First-principles data

We ran PBE0-D3(BJ)//ωB97X-D3(BJ) on the dissociative attachment process e + CHClI₂ → I + CHClI⁻ in the gas phase (remark: not checked against measurements) and found that its thermodynamic threshold (T = 0 K) is 0.32 eV.
When a vacancy of Ge next to a vacancy of Ge in diamond-cubic Ge [Fd-3m] (at the measured lattice, charge -2, spin 1, about C2h symmetry, nucleus: Ge with 4 Ge at 2.45 to 2.51 Å, 4.0 Å from the atom with the most spin, mean of 4 alike) is calculated with r²SCAN on HSE06 geometries (remark: the ground state is unsure; probably depends on the cell's size), the spin-up minus spin-down electron count in the atom's Voronoi cell is 0.027 electrons.